Calculations on NiPtBr6 in R-3 with DFT (r2SCAN) (remark: not the ground state; doubtful) yield a direction-averaged hole mass mh (harmonic mean) of 2.332 m_0.
Calculations on Zn2Ge2PAs3 in C2 with r2SCAN+D3(BJ) yield a direction-averaged hole mass mh (harmonic mean) of 0.145 m_0.
Calculations on Ga2AlN2P in Imm2 with TASK yield a direction-averaged hole mass mh (harmonic mean) of 0.430 m_0.
With DFT (PBEsol), we obtain for NaCa2AgBr6 in R3 (remark: doubtful) a direction-averaged hole mass mh (harmonic mean) of 3.301 m_0.
Calculations on Ag2PbSe2O8 in R-3m with r2SCAN-L (remark: doubtful) yield a direction-averaged hole mass mh (harmonic mean) of 3.735 m_0.
Calculations on Al2InB2As5 in Cm with r2SCAN+rVV10 yield a direction-averaged hole mass mh (harmonic mean) of 0.316 m_0 and an energy relative to the composition-weighted average of Al3B2As5 and In3B2As5 in their Imm2 forms of 6.186 meV atom⁻¹.
With TASK, we obtain for BaSr3Te4 in P4/mmm a direction-averaged hole mass mh (harmonic mean) of 0.462 m_0.
Calculations on Be2Al2Si2P3N3 in P1 with DFT (r2SCAN) (remark: doubtful) yield a direction-averaged hole mass mh (harmonic mean) of 0.721 m_0.